First-principles data

Compound	Space group	Case	Functional	Remark	Result
ordered YGa₂Sc₀.₅Al₀.₅N₄	P3m1	-	PET-MAD-S 1.6 (machine-learned potential)	doubtful: the cell and its end members may not have kept one structure	alloy formation enthalpy from the P3m1 parent compounds YGa₂AlN₄ and YGa₂ScN₄ 6.541 meV per atom
Fe3Pt	-	(111) film, about 9 Å thick, with Ni for the outermost Fe	PW91	-	electronic DOS in a window of about ±0.2 eV centered on the Fermi energy 0.999 states/eV per atom; largest atomic spin magnetic moment 2.875 Bohr magnetons
O₂Sc₂Se	I4/mmm	Cl-for-Se substitution (ClSe), 1 in 5	WC	doubtful: it includes the strain energy of another functional's geometry	substitution energy -0.2 eV
monoclinic InSe	C2/m	-	PBE+D3(BJ)	-	mean layer spacing 4.208 Å
alpha-Cl₃Ti	-	2D sheet, 2 layers	HSE06 hybrid DFT	doubtful: this k-mesh is coarse for a metal	conduction band minimum below the vacuum level 4.3 eV
gamma-AlH₃	-	neutral missing H atom (VH) (site 2 of 4), 48-atom cell	TPSS	-	total spin moment per cell 1 Bohr magnetons; largest atomic spin magnetic moment 0.072 Bohr magnetons
ordered Cs₀.₅K₀.₅Br (112̄0) surface	R3̄m	7.5 Å film	PW91	-	conduction band minimum below the vacuum level 1.8 eV
Ca₃Hg₂ (100) surface	P4/mbm	16.7 Å film	GGA-PBE	-	work function Φ 3.0 eV